Formula  Symmetry  Functional  Js [T]  P(EF) [%]
FeGa2Rh5  I4/mmm, no. 139  DFT-r2SCAN  0.50  38